Within HSE06, the oxygen vacancy with added NH near the interface of monoclinic HfO2(001) on amorphous SiO2 (0.2 Å into the monoclinic HfO2 from interface 1) (remark: one site in one model; a metastable level; this method missed its lab check) is found to have an Et − EV (+1/0, m-HfO2) of 0.77 eV.